{"compound": "a-SiO2 with a surface OH coverage of 4.1 per nm²", "system": "inhibitor layer of butyltrihydroxysilane (bound by Si(nBu)(OH)3 + H* → SiC4H11O2* + H2O), 1.45 nm² supercell", "method": "rev-vdW-DF2//r2SCAN+rVV10", "remark": "r2SCAN+rVV10 missed its lab check on layers' densities and losses; one patch of a glass that a learned potential made; the slab has a lower form", "saturated surface coverage, with filling stopped when sites run out or the energy gain per further molecule is more than 0.5 eV below that of the first [molecules per nm²]": 2.8}